Simulation summary

| compound | system | functional | normal stress σn (ε = 0%) [GPa] | normal stress σn (ε = 3%) [GPa] | normal stress σn (ε = 6%) [GPa] | normal stress σn (ε = 9%) [GPa] | normal stress σn (ε = 12%) [GPa] | normal stress σn (ε = 15%) [GPa] |
|---|---|---|---|---|---|---|---|---|
| a perfect crystal of fcc Cu | pulled normal to (55-1) at 0 K with the lateral lattice held and no shear, in its smallest cell, which allows no slip, tension positive | PBEsol | 0.1 | 6.6 | 11.6 | 15.5 | 18.4 | 20.0 |